Compound	Space group	System	Functional	Remark	Result
CHOH* dissociation to HCO* + H* at the (111) surface of molybdenum	-	-	harmonic transition-state theory on rev-vdW-DF2	this method missed its lab check on barriers	log10 k_fwd (s⁻¹) at 200 °C 11.0; log10 k_fwd (s⁻¹) at 300 °C 11.4; log10 k_fwd (s⁻¹) at 400 °C 11.7; log10(k_rev/s⁻¹) at 300 °C, per site at unit coverages 2.4
Ge–Si bond oxidation in Ge(GeH3)2(OH)-SiH3 (SiGe cluster model) by aqueous H2O2	-	3 further explicit waters, etchant at 1 mol/L, multistep oxidation	B3LYP-D4/C-PCM	this method missed its lab check; ωB97M-V's barriers for Ge and SiGe are far above those from measured etch rates	ΔG at 25 °C from the lower to the upper of the two points defining the ωB97M-V barrier 80.2 kJ/mol
corundum (Al2O3)	-	Au_i, net spin 0 μB at charge +5 and 1 μB at charge +4	HISS	the same atoms are lower as another defect; one charge is never the lowest (negative U); an unsure charge correction; this method missed its lab check	(5+/4+) defect level above the top of the valence band 0.71 eV; (5+/4+) defect level below the bottom of the conduction band 8.74 eV
Si	Fd-3m, #227	ordered substitutional alloy with Zn occupying 1/16 of the Si sites, neutral Si15Zn cell of symmetry F-43m, in shear on (111) along [11-2], other stresses relaxed	RPBE	not checked against measurements; earlier instabilities weren't tested	ideal shear strength τ_max (first peak of true stress vs. strain) 6.62 GPa; engineering shear strain γ at the ideal shear strength 31.5 %; change in ideal shear strength relative to the pure host -15.2 %
the gas-phase reaction Ru(C2H5)Cp(CO) + Si(OH)3(Si(OH)3) → Ru(Si(OH)3)2(C2H5)Cp(CO)	-	second reactant: a molecular model of an oxygen vacancy, which is an Si-Si bond; surface modeled: silica	PBE0-D3(BJ)//ωB97X-D3(BJ)	not checked against measurements	ΔH of reaction at 298 K -158.7 kJ/mol
4H-SiC	-	Va_C, 4H polytype, charge -1, spin 1/2, on the quasi-cubic site of C, about Cs symmetry, nucleus: C with 4 Si at 1.87 to 1.95 Å, 3.54 Å from the atom with the most spin, mean of 2 alike	DD-PBE0 on HSE06 geometries	-	¹³C isotropic hyperfine parameter a_iso 20.8 MHz; axial component b of the carbon-13 hyperfine tensor (A∥ = a + 2b) 3.23 MHz; spin-up minus spin-down electron count in the atom's Voronoi cell 0.032 electrons
amorphous SiO2 with 4.1 OH per nm²	-	reaction O-H* + O-Zr(NMe2)3* → (O)2Zr(NMe2)2* + HNMe2 (later ligand exchange; following O-H* + Zr(NMe2)4 → O-Zr(NMe2)3* + HNMe2; the grafted Zr is bonded to one O of the surface), 1.45 nm² cell	rev-vdW-DF2//r²SCAN+rVV10	not checked against measurements; may be largely strain; one patch of a glass that a learned potential made; other bonds change too	energy change of reaction, final state = separated products -0.93 eV; E_rxn, adsorbed final state, no desorption -1.66 eV; desorption energy of the gaseous product 0.73 eV
am-InGaZnO4	-	O atom (bonded to 1 In, 1 Ga and 2 Zn; to 1 In, 1 Ga and 1 Zn without the defect; 2.56 Å from the defect) at an O vacancy (charge +2; the missing O was bonded to 1 In and 3 Zn; nearest metals Zn at 2.0 Å, Zn at 2.1 Å, In at 2.3 Å, Zn at 2.6 Å and In at 3.2 Å)	r2SCAN	such values missed their lab check; a learned potential made the glass	nuclear quadrupole coupling constant C_Q of ¹⁷O 2.62 MHz; ηQ 0.89
HBr/chlorinated rutile-TiO2(110) (Cl_t 2.6 nm⁻², Cl_br 2.6 nm⁻²)	-	coverage 0.87 per nm², reacted: split into Br (on Ti) and H (on O), 1 Br-H bond opened	RPBE-D3//r²SCAN+rVV10	not checked against measurements; depends on the slab's thickness; other products may be lower	ΔE_ads, reactive, from the gas phase (exothermic < 0) -0.89 eV
wurtzite AlN co-doped with Be (8.33% of cation sites) and Sn (8.33% of cation sites)	-	stress-free, one quasi-random Al40Be4Sn4N48 cell	r²SCAN+rVV10	-	mean Born effective charge of Al, ⊥ c 2.54 e; Z*33(Al), mean, with axis 3 along c 2.71 e; mean Born effective charge of Be, ⊥ c 1.82 e; Z*33(Be), mean, with axis 3 along c 1.88 e; mean Born effective charge of Sn, ⊥ c 3.19 e; Z*33(Sn), mean, with axis 3 along c 3.43 e
a-InGaZnO (In:Ga:Zn = 1:2:1)	-	O atom (bonded to 3 Ga and 1 Zn at 1.91 to 2.15 Å), defect-free, quenched sample 4	LAK on r²SCAN geometries	such values missed their lab check; a learned potential made the glass	nuclear quadrupole coupling constant C_Q of ¹⁷O -3.01 MHz
GaP	-	copper hopping between interstitial positions, path: the lowest for long-range travel, charge +1	HSE06	not checked against measurements	activation energy for migration 0.45 eV; ΔVm (> 0 if the migration barrier rises under compression) -0.8 Å3; strain derivative of the migration barrier for biaxial strain in the (001) plane (tensile positive) 5 meV/%; minimum strain derivative of the migration barrier over orientations, uniaxial stress along [110] (tensile strain positive) 2 meV/%; maximum strain derivative of the migration barrier over orientations, uniaxial stress along [110] (tensile strain positive) 2 meV/%
reaction Mo((CH3)3CN)(N(CH3)2)* → Mo(N(CH3)2)* + (CH3)3CN* on Si-terminated tetragonal MoSi2(112)	-	-	RPBE//rev-vdW-DF2	this method puts whole depositions too far uphill	reaction energy with each species adsorbed separately 0.27 eV
pristine W(110)	-	reaction HfI4 → HfI4* (between the inhibitors) at a full inhibitor layer of (dimethylamino)trimethylsilane (bound by SiMe3(NMe2) → SiC5H14N* + ½ H2; 2.0 per nm²), 1.48 nm² cell	rev-vdW-DF2//r²SCAN+rVV10	not checked against measurements; the inhibitors move aside, over an unknown barrier; the top may be a constrained point on the way into the layer	ΔETS (vs. separated reactants) -0.24 eV; Ea from the adsorbed state 0.17 eV
a-InGaZnO (In:Ga:Zn = 1:1:2)	-	O atom (bonded to 2 Ga; to 1 In and 2 Ga without the defect; 3.54 Å from the defect) at an O vacancy (charge 0; the missing O was bonded to 2 In and 2 Zn; nearest metals Zn at 1.7 Å, In at 2.2 Å, In at 2.6 Å, Zn at 3.0 Å and Ga at 3.1 Å)	HSE06 on r²SCAN geometries	such values missed their lab check; a learned potential made the glass	nuclear quadrupole coupling constant C_Q of ¹⁷O -4.59 MHz
beta-Si3N4	-	P_Si-C_N, in its lowest form at each charge	r2SCAN	the pair may not be bound; not checked against measurements	defect relaxation volume in charge state -2 at EF = E_VBM 6.0 Å3; Ω_rel for q = -2 with EF at the conduction-band minimum 1.4 Å3; dΔE_f/dε for (001) in-plane biaxial strain (positive in tension), q = -2, εF = 0 at the VBM -218 meV/%; strain derivative of the defect formation energy for uniaxial stress along [100] (tensile strain positive), charge state -2, EF at the VBM, minimum over defect orientations -110 meV/%; formation energy change per unit tensile strain under [100] uniaxial stress, highest value over orientations, q = -2, EF at the valence band maximum 30 meV/%
a-HfO2 slab with 6.7 surface OH per nm²	-	reaction [C6H5N]H* + Ru(EtCp)2 → [C6H5N]Ru(EtCp)* + EtCpH (Ru(EtCp)2 = bis(ethylcyclopentadienyl)ruthenium) at a full inhibitor layer of aniline (bound by aniline + OH* → C6H6N* + H2O; 4.2 per nm²), less one molecule per cell,, 1.19 nm² cell	r²SCAN+rVV10	one patch of a glass that a learned potential made	Bader charge of the reacting N atom at the transition state -1.29 e; Bader charge of the reacting H atom at the transition state 0.30 e; Bader charge of the reacting Ru atom at the transition state 0.77 e; Bader charge of the reacting C atom at the transition state -0.16 e
the gas-phase ion-pair formation e⁻ + InOBr → InBr⁺ + O⁻ + e⁻	-	-	ωB97M-V//ωB97X-D3(BJ)	not checked against measurements	thermochemical onset at 0 K 9.86 eV
Ti(NH3)Cl4 on the N/Ti-terminated (100) surface of TiN	-	-	r²SCAN+rVV10//rev-vdW-DF2	the same calculation in rev-vdW-DF2 missed its lab check	formation energy relative to Ti(s), HCl(g), NH3(g) and H2(g) -10.53 eV
model 3 of a 4H-SiC slab with SiO2-covered polar surfaces	-	Si atom (bonded to 4 C at 1.80 to 1.92 Å; 1.8 Å from the defect's centre; 1.3 Å into the 4H-SiC from the interface at the C face (000-1) of 4H-SiC) at a C dangling bond (backed by three Si) (charge -1; 0.7 Å into the 4H-SiC from the interface at the C face (000-1) of 4H-SiC) in a stack	PBEsol ΔSCF on HSE06 geometries	atoms' shifts narrowly missed their lab check; one small model of the interface; the frozen core made Si's shifts 12% too large in test molecules	defect-induced shift in the Si 2p binding energy of the same atom -0.93 eV; initial-state term of ΔEB(Si 2p) relative to the same atom in the defect-free model -0.91 eV; final-state relaxation contribution to the Si 2p BE shift vs. the same atom with no defect -0.02 eV
CH3NH* dissociation to CH2NH* + H* at the (111) surface of rhodium	-	-	RPBE//rev-vdW-DF2	-	activation energy from the adsorbed reactant 0.74 eV
gas-phase reaction InH2(NEtMe) → InH2 + NEtMe	-	-	CCSD(T)//PBE0-D3(BJ)	not checked against measurements	bond dissociation enthalpy (BDE) at 298 K 273.8 kJ/mol
Si0.5Ge0.5(100)-(2×1), one Cl on each dimer atom, with 6.5 Cl nm⁻² subsequently substituted by F	-	1.23 nm² cell	rev-vdW-DF2//r²SCAN+rVV10	a rebuilt layer, which a real surface needn't reach; one random arrangement of the alloy; r2SCAN+rVV10 missed its lab check on level shifts	ΔE_vac vs. the unmodified surface (referenced to the potential deep in the slab) -0.49 eV
N_O in amorphous In-Ga-Zn-O (In:Ga:Zn = 3:1:2)	-	at an O site originally bonded to In at 2.08 Å, In at 2.16 Å, In at 2.20 Å, In at 2.28 Å	HISS	a learned potential made the glass; not checked against measurements, and a related check on crystals missed; one site in one model	(+/-) defect level below the bottom of the conduction band 1.60 eV; (+/-) defect level above the top of the valence band 1.62 eV